DFT results

formula	symmetry	case	theory	calculated largest gap near EF [eV]	calculated E_gap (HOMO-LUMO) [eV]
In2Al2PAs3	P-4m2	Ge substituting for P, 1 in 4	r2SCAN+D3(BJ)-ATM	1.119	0.000